4H-SiC, complex of a silicon-on-carbon antisite and a titanium atom occupying a silicon lattice site (SiC–TiSi), 4H polytype, charge +1, spin 1/2, on the quasi-cubic site of C and the quasi-cubic site of Si, about C3v symmetry, nucleus: Si with 4 C at 1.84 to 1.98 Å and 1 Ti at 2.57 Å, 4.62 Å from the atom with the most spin, mean of 3 alike | HSE06 (remark: the isotropic part lacks core polarization) | isotropic ²⁹Si hyperfine coupling a -2.44 MHz | axial ²⁹Si hyperfine coupling b (A∥ = a + 2b) -3.31 MHz
Si, complex of a substitutional gold dopant and a substitutional indium dopant (AuSi–InSi), charge +1, spin 1/2, about Cs symmetry, nucleus: Si with 4 Si at 2.35 to 2.36 Å, 3.76 Å from the atom with the most spin | HSE06 (remark: the isotropic part lacks core polarization) | isotropic ²⁹Si hyperfine coupling a -9.74 MHz | axial ²⁹Si hyperfine coupling b (A∥ = a + 2b) -3.29 MHz